YAsS4 (P-1) by r2SCAN+rVV10 (remark: without LO-TO splitting) → highest Γ-point phonon frequency 454 1/cm
WMo2Se4S2 (P3m1), mobile holes (h⁺) by r2SCAN+SOC (remark: The undoped crystal's own electrons and holes change the coefficient by 10 μV/K or more up to 10¹⁹ per cm³ at 900 K, and the second set's often at heavier doping and lower temperature too. Those values hang on the gap, and on giving electrons and holes the same relaxation time. r2SCAN usually makes a gap too narrow. HSE06 gives these bands a gap of 1.13 eV) → Seebeck coefficient at 300 K and a carrier concentration of 1e+18 cm⁻³ 478 uV/K, Seebeck coefficient at 300 K and a carrier concentration of 1e+19 cm⁻³ 283 uV/K, Seebeck coefficient at 300 K and a carrier concentration of 1e+20 cm⁻³ 119 uV/K, Seebeck coefficient at 300 K and a carrier concentration of 1e+21 cm⁻³ 46 uV/K
CuGaGeTe4 (I-4), at 300 K by r2SCAN+rVV10 → lattice thermal conductivity 5.0 W/m·K, lattice contribution to thermal conductivity in the isotopically pure limit 5.1 W/m·K, κL at 100 nm grain size 2.9 W/m·K, lattice component of thermal diffusivity 3.6 mm²/s, ρc_v 1.38 MJ/(m³ K), anharmonic linewidth/frequency (heat-capacity-weighted, %) 1.2
Zr6Co7Al16 (Fm-3m) by DFT-r2SCAN → average linear coefficient of thermal expansion (CTE) at 100 K 4.0 ×10⁻⁶ K⁻¹, average linear coefficient of thermal expansion (CTE) at 200 K 7.3 ×10⁻⁶ K⁻¹, average linear coefficient of thermal expansion (CTE) at 300 K 8.5 ×10⁻⁶ K⁻¹, average linear coefficient of thermal expansion (CTE) at 400 K 8.9 ×10⁻⁶ K⁻¹, average linear coefficient of thermal expansion (CTE) at 500 K 9.1 ×10⁻⁶ K⁻¹, average linear coefficient of thermal expansion (CTE) at 700 K 9.3 ×10⁻⁶ K⁻¹
ErSF (P4/nmm) by DFT-r2SCAN → electronic contribution to the dielectric constant 5.35, ionic dielectric constant 10.1, refractive index (RI) 2.31, linear birefringence 0.291, sub-bandgap reflectance 0.157, electronic polarizability 6.61 Å³ per formula unit
Bi4InSe7 (P-3m1) by PBEsol+SOC → phonon energy at 50% accumulation of the 77 K electrical resistivity 6.7 meV
Te2SO4F6 (P212121) by DFT-r2SCAN (remark: signs depend on the cell's orientation) → second harmonic generation (SHG) coefficient d14 0.94 pm/V
Bi2ZnF8 (C2/m), electron carriers by HSE06+SOC → Seebeck coefficient at 300 K and a carrier concentration of 1e+18 cm⁻³ -663 uV/K, Seebeck coefficient at 300 K and a carrier concentration of 1e+19 cm⁻³ -465 uV/K, Seebeck coefficient at 300 K and a carrier concentration of 1e+20 cm⁻³ -267 uV/K, Seebeck coefficient at 300 K and a carrier concentration of 1e+21 cm⁻³ -85 uV/K
Sc8Te (P-62m) by DFT-r2SCAN → rms thermal displacement of Sc atoms parallel to c at 298 K 0.101 Å, Sc RMS displacement ⊥ c at 298 K 0.089 Å, rms thermal displacement of Te atoms parallel to c at 298 K 0.074 Å, Te RMS displacement ⊥ c at 298 K 0.093 Å
triclinic NiV2O6 by PBEsol+U → static εr 15.7
ZnInAlTeSe3 (P1), electrons by r2SCAN+SOC → Seebeck coefficient at 600 K and a carrier concentration of 1e+18 cm⁻³ -384 uV/K, Seebeck coefficient at 600 K and a carrier concentration of 1e+19 cm⁻³ -200 uV/K, Seebeck coefficient at 600 K and a carrier concentration of 1e+20 cm⁻³ -104 uV/K
LiScS2 (R-3m) by DFT-r2SCAN → root-mean-square displacement of Li along one axis at 0 K 0.108 Å, root-mean-square displacement of Sc along one axis at 0 K 0.047 Å, root-mean-square displacement of S along one axis at 0 K 0.050 Å